First-principles data

With optB88-vdW//rev-vdW-DF2, we obtain for adsorbed layer of N atoms on Al-terminated Ni2Al3(10-11) (periodic surface cell of 1.21 square nanometres) (remark: not checked against measurements) a mean formation energy per adsorbate (0.8 per nm², against N2(g)) of -2.19 eV, a mean formation energy per adsorbate (2.5 per nm², against N2(g)) of -2.13 eV, a mean formation energy per adsorbate (4.1 per nm², against N2(g)) of -2.04 eV and a mean formation energy per adsorbate (12.4 per nm², against N2(g)) of -1.49 eV. With RPBE//rev-vdW-DF2, we obtain for a layer of H atoms on the Al-terminated (110) facet of D0₂₃-type ZrAl3 (periodic surface cell of 1.47 square nanometres) (remark: not checked against measurements; lies above a mixture of thinner and denser layers in rev-vdW-DF2) a mean formation energy per adsorbate (10.2 per nm², against H2(g)) of -0.01 eV, a mean formation energy per adsorbate (14.3 per nm², against H2(g)) of 0.04 eV and a mean formation energy per adsorbate (16.3 per nm², against H2(g)) of 0.06 eV. With rev-vdW-DF2, we obtain for B/Rh(100) adlayer system with atomic B (periodic surface cell of 1.16 square nanometres) (remark: the surface itself rearranges; lies above a mixture of thinner and denser layers in rev-vdW-DF2) a mean formation energy per adsorbate (10.3 per nm², against BH3(g) and H2(g)) of -1.96 eV. Calculations on CH3C overlayer on Ir(100) (periodic surface cell of 1.19 square nanometres) with r2SCAN+rVV10//rev-vdW-DF2 (remark: the surface itself rearranges; a forced packing, past saturation) yield a mean formation energy per adsorbate (13.4 per nm², against CH4(g) and H2(g)) of 2.65 eV.